DFT results

According to r²SCAN, an In atom (bonded to 6 O at 2.08 to 2.63 Å) in low-density amorphous structure of InGaZnO4 at 5.24 grams per cubic centimetre (quenched, defect-free, sample ID 1) (remark: such values missed their lab check, which had only other elements; a learned potential made the glass; the sign means little, as η is near 1) has a ¹¹⁵In C_Q of 207 MHz and a η (EFG) of 0.96.